{"formula": "amorphous HfO2 surface bearing 6.7 OH groups per nm²", "case": "reaction O-H* + MoCp2H2 → O-MoH2(C5H5)* + CpH (MoCp2H2 = bis(cyclopentadienyl)dihydridomolybdenum), 1.19 nm² cell, gas at 10 Pa", "xc": "transition-state theory on HSE06-D3(BJ)//r2SCAN+rVV10", "remark": "r2SCAN+rVV10 missed its lab check on sticking probabilities; an upper limit; one patch of a glass that a learned potential made", "log10 of the site-normalised net rate (s⁻¹) at 150 °C, parallel reactions not considered": -15.1, "log10 of the site-normalised net rate (s⁻¹) at 250 °C, parallel reactions not considered": -9.9, "log10 of the site-normalised net rate (s⁻¹) at 350 °C, parallel reactions not considered": -7.5, "log10 of the site-normalised net rate (s⁻¹) at 450 °C, parallel reactions not considered": -6.6}
{"formula": "bare ruthenium(0001)", "case": "reaction HfCp2Me2 → Hf(C5H5)Me2* + C5H5* (HfCp2Me2 = bis(cyclopentadienyl)dimethylhafnium) at a full inhibitor layer of bis(dimethylamino)dimethylsilane (bound by SiMe2(NMe2)2 → SiC6H17N2* + ½ H2; 1.9 per nm²), less one molecule per cell,, 1.57 nm² cell, gas at 10 Pa", "xc": "transition-state theory on optB88-vdW//r2SCAN+rVV10", "remark": "not checked against measurements; a product has no bond to the surface, and might desorb; an unconfirmed saddle; the product can fall back, so it assumes a further step that takes 1 s; with estimated vibrations", "log10 of the site-normalised net rate (s⁻¹) at 150 °C, parallel reactions not considered": -11.6, "log10 of the site-normalised net rate (s⁻¹) at 250 °C, parallel reactions not considered": -11.6, "log10 of the site-normalised net rate (s⁻¹) at 350 °C, parallel reactions not considered": -12.0}
{"formula": "hydroxylated hexagonal La2O3(0001), with 10.0 OH per nm²", "case": "reaction O-H* + Ru(EtCp)2 → O-Ru(EtCp)* + EtCpH (Ru(EtCp)2 = bis(ethylcyclopentadienyl)ruthenium) at a full inhibitor layer of aniline (bound by aniline + OH* → C6H6N* + H2O; 3.3 per nm²), less one molecule per cell,, 1.20 nm² cell", "xc": "r2SCAN+rVV10", "remark": "the slab has a lower form; the surface has many forms, and lower ones may exist", "Bader net atomic charge of the reacting O at the saddle point [e]": -1.20, "Bader net atomic charge of the reacting H at the saddle point [e]": 0.33, "Bader net atomic charge of the reacting Ru at the saddle point [e]": 0.83, "Bader net atomic charge of the reacting C at the saddle point [e]": -0.18}
{"formula": "bare W(110)", "case": "pentakis(dimethylamido)tantalum adsorbed on a full inhibitor layer of aniline (bound by aniline → C6H6N* + ½ H2; 2.7 per nm²), less one molecule per cell,, 1.48 nm² cell", "xc": "transition-state theory on optB88-vdW//r2SCAN+rVV10", "remark": "not checked against measurements; with estimated vibrations", "molecular desorption activation energy from the local Arrhenius slope at 250 °C [eV]": 1.13, "lg(k_des/s⁻¹), molecular desorption, T = 150 °C": 6.2, "lg(k_des/s⁻¹), molecular desorption, T = 250 °C": 8.8, "lg(k_des/s⁻¹), molecular desorption, T = 350 °C": 10.5}